3R-NbSe2 (R3m), -0.5% biaxial strain in the (0001) plane | r2SCAN+D3(BJ) | strain normal to the (0001) plane 0.195 %
NS2O (#2), external pressure of 8 GPa | rVV10 | volume 14 Å³ per atom
Zn2Cd2SeTe3 (#5) | DFT-PBEsol (remark: doubtful) | mean electronic relative permittivity 8.882 | long-wavelength refractive index (mean over directions) 2.980
Pd3AgCu2 (#164) | vdW-DF-cx | density of states within about 0.2 eV of the Fermi level 0.473 states/eV per atom
Heusler HfPd2Sn (Fm-3m) | DFT-HSE06 (remark: doubtful: it includes the strain energy of another functional's geometry) | formation energy -0.9 eV per atom
ferroelectric lithium tantalate, +3% [0001] uniaxial strain | PET-OMat-S (machine-learned potential) | energy relative to the unstrained cell 6.635 meV/atom | uniaxial stress, positive in tension 6.459 GPa
SnGe7C4 (#156), -0.5% [11-20] uniaxial strain | DFT-r2SCAN | mean transverse strain 0.114 %
Mn3Pb (Cmcm) | DFT-r2SCAN (remark: doubtful) | bulk modulus 58 GPa
Y4HfZrN6 (C2/m) | PET-MAD-S 1.6 (machine-learned potential) (remark: without LO-TO splitting) | highest zone-center phonon frequency 559 cm⁻¹
MgBeGeSiAs4 (#82) | DFT-r2SCAN | volume 22 Å³ per atom
BaMnSnSb (#63) | DFT-HSE06 | net magnetic moment 1.1 μB per atom
MoCo2 (#71), biaxial ε_∥ = +1%, (001) plane | DFT-r2SCAN | net magnetic moment 0.8 μB per atom